Mg5Se4Te (I-4m2) / r²SCAN / density 3.404 g cm⁻³ / mean nearest-neighbor separation 2.601 angstrom / unit-cell edge length a 4.282 angstrom / unit cell dimension c 30.07 angstrom / Mg-site bond length averaged over the 4 nearest neighbours 2.618 angstrom
Ge2ZrTiO6 (R3m), -1.2% uniaxial strain along [0001] / GGA-PBEsol / ΔE vs. the undeformed cell 0.698 meV per atom / uniaxial stress (+ tensile, − compressive) -1.204 GPa
MnWPAs (P3m1) / MACE-MPA-0 (machine-learned potential) (remark: not the ground state) / polycrystalline shear modulus in the Voigt-Reuss-Hill approximation 99.57 GPa / VRH Young's modulus 250.2 GPa / C11 242.5 GPa / C12 103.5 GPa / C13 140.1 GPa / C33 317.1 GPa
LiNiGaCl6 (P-31c) / r²SCAN (remark: not the ground state) / formation energy per atom -1.28 eV atom⁻¹
Pd6Ge2Si (P-6) / PET-OMAD-S (machine-learned potential) / formation energy per atom -0.64 eV atom⁻¹
HfTiC2 (P4/mmm) / PET-OMat-S (machine-learned potential) / formation energy per atom -0.87 eV atom⁻¹
ordered CuGa0.5Al0.5O2 (P-3m1) / GGA-PBEsol / B_0 174 GPa
ordered W0.25Mo0.75S0.25Se1.75, two-dimensional crystal, both in-plane lattice constants changed by -2% / Stillinger-Weber (force field) / ΔE vs. the undeformed cell 11.24 meV per atom / avg. in-plane σ_2D (tension > 0) -3.017 N/m